Q: What does DFT-r2SCAN give for Si_As at the As core of the 90° Shockley partial dislocation in cubic GaAs (gallium arsenide) in F-43m (Burgers vector 1/6⟨112⟩, line along ⟨110⟩, glide plane (111), core structure: glide set, with the double-period reconstruction, one defect per 16.0 Å of line)?
A: The shortest interatomic distance from Si in the bulk crystal (charge state -1) is 2.37 Å and the Lowdin charge of Si, bulk defect in charge state -1 is -0.07 e.

Q: What does DFT-PBEsol give for substitutional Si on the W site at the 1/2⟨111⟩ screw dislocation in cubic W (tungsten) in Im-3m (b = 1/2⟨111⟩, ξ ∥ ⟨111⟩, defect repeated periodically every 8.2 Å along the line)?
A: The shortest interatomic distance to Si at the core is 2.62 Å, the Löwdin charge on Si at the dislocation core is -0.30 e, the core-centre distance of the minimum-energy site is 1.5 Å and the excess Voronoi volume of the lowest-energy site, evaluated in the undecorated dislocation core is 3.4 %.

Q: What does DFT-r2SCAN give for silicon on the aluminum sublattice at a threading screw dislocation with b = [0001] in hexagonal AlN (aluminum nitride) in P6_3mc (pure screw, b = [0001] along its own line, minimum-energy core found, single defect in a cell 10.0 Å long along the line)?
A: The shortest interatomic distance from Si in the bulk crystal (charge state +1) is 1.77 Å and the Lowdin charge of Si, bulk defect in charge state +1 is 1.47 e.

Task: estimate the RPBE result for silicon on the cobalt site at the prism-plane a-type edge dislocation in hexagonal Co (cobalt) in P6_3/mmc (slip vector 1/3⟨11-20⟩, slip plane (1-100), dislocation line parallel to [0001], linear defect density 1 per 8.2 Å).
Answer: shortest interatomic distance to Si at the core 2.31 Å, Löwdin charge on Si at the dislocation core -0.66 e, Hirshfeld-projected atomic moment of silicon at the dislocation core 0.10 μ_B, core-centre distance of the minimum-energy site 2.2 Å and excess Voronoi volume of the lowest-energy site, evaluated in the undecorated dislocation core -3.0 %